Crystal	Symmetry	Method	Remark	Heat of formation [eV atom⁻¹]
CrVO4-type InPO4	Cmcm	hybrid DFT (HSE06)	doubtful: it includes the strain energy of another functional's geometry	-2.14